DFT results

When the (20-1) surface of RhIr2Te5Se in Cm is calculated with RPBE, the O adsorption energy (RPBE) is 1.79 eV, the ΔE_OH* (RPBE) is 0.74 eV and the RPBE adsorption energy of O relative to that of OH is 1.05 eV.
We ran DFT (PBE) on the (111) surface of ZrTiAs in P4/nmm and found that its surface energy per unit area is 1.61 J m⁻².
We ran vdW-DF-cx on tetragonal Tl2SrF4 in I4/mmm, #139 and found that its mean atomic volume is 19.7 A^3/atom.
When the (100) surface plane of orthorhombic Ba3SnO in Imma, #74 is calculated with r2SCAN+rVV10, the surface energy per unit area is 0.65 J m⁻².
When a surface with F–Si(O)–O–Si–OCH3 dimers at an applied strain of +1% is calculated with VASP (PBE, half hole), the shift in 2p binding energy of the Si atom on the right is 1.59 eV.
When the (111) surface plane of tetragonal TcAuAl2 in P4/mmm, #123 is calculated with RPBE, the RPBE E_ads(N2, molecular) is -0.71 eV.
When tetragonal Ca2ScPt5B2 in P4/mbm, #127 is calculated with DFT (r2SCAN), the theoretical density is 11.77 g/cm^3, the E_compound − E_competing phases is 184 meV/atom, the cohesive energy (E_coh) is 5.69 eV/atom and the density of states at the Fermi level is 0.38 per eV per atom.
When tetragonal TiO2 in P42/nmc, #137 is calculated with r2SCAN+rVV10, the theoretical density is 4.55 g/cm^3, the E_compound − E_competing phases is 109 meV/atom and the cohesive energy (E_coh) is 6.81 eV/atom. When TiO2 (rutile, P42/mnm) is measured, the density is 4.25 g/cm³ (from X-ray cell) and the cohesive energy is 6.5805 eV per atom (0 K).
When orthorhombic Na3NiH5 in Cmcm, #63 is calculated with DFT (r2SCAN), the magnetic moment is 0.00 Bohr magnetons per atom.
When GaAs:C with 40% AlAs ([C] = 10^15.5 cm⁻³, T_growth = 550 °C, anion share 0.42) is calculated with VASP (PBEsol with hybrid band edges) (remark: an upper limit), the log₁₀ of the concentration of compensating charges in cm⁻³ is 12.
We ran r2SCAN+rVV10 on monoclinic PbTi2SnO6 in C2/m, #12 and found that its formation enthalpy is -2.57 eV/atom.
When the (001) surface of TmRuSi in P4/nmm is calculated with RPBE, the H adsorption energy (RPBE) is -0.18 eV.